Simulation summary

When the (001) surface of Na3SbS4 (I-43m) (7.1 Å film) is calculated with DFT-r2SCAN, the E_vac − E_VBM is 6.7 eV. We ran revTPSS on a sheet of HfZrS4 (C2/m) (1 layer) and found that its E_vac − E_VBM is 6.4 eV. When rutile germanium dioxide(0 0 1) (P4₂/mnm) (8.7 Å thick) is calculated with HSE06@PBE, the E_vac − E_VBM is 8.5 eV. We ran DFT-PBEsol on zinc blende gallium arsenide(1 1 0) (4.0 Å thick) and found that its E_vac − E_VBM is 5.3 eV. In the lab, it shows an ionisation energy of 5.56 eV ((110) face).